Computed values

1. dipolar dissociation (DD) channel e⁻ + InCl2(OSiH3) → Cl⁻ + [InCl(OSiH3)]⁺ + e⁻ (gas phase): r2SCAN-D4//ωB97X-D3(BJ) (remark: not checked against measurements) thermochemical reaction threshold ΔE(0 K) 8.06 eV
2. 4H-Ag: r2SCAN + Boltzmann transport phonon-limited electrical resistivity along a at 673 K 4.49 μΩ-cm, c-axis phonon-limited resistivity at 673 K 4.32 μΩ-cm, ρph,avg at 673 K (average over directions) 4.43 μΩ-cm
3. the reaction Ti(CH3NCH2)* → Ti* + CH3NCH2* on Al-terminated Al3Ti(110): harmonic transition-state theory on rev-vdW-DF2 (remark: this method missed its lab check on barriers) log10 of the forward rate constant in s⁻¹ at 200 °C -2.3, log10 of the forward rate constant in s⁻¹ at 300 °C 0.3, log10 of the forward rate constant in s⁻¹ at 400 °C 2.1, common logarithm of the rate constant of the back reaction in s⁻¹ per site, at 300 °C and unit coverages 11.0
4. bond-breaking step that turns adsorbed Ti(NH)F into adsorbed TiNF plus hydrogen adatom on N/Ti-terminated TiN(100): r2SCAN+rVV10//rev-vdW-DF2 (remark: this method puts whole depositions too far uphill) energy of reaction with all species adsorbed separately 0.92 eV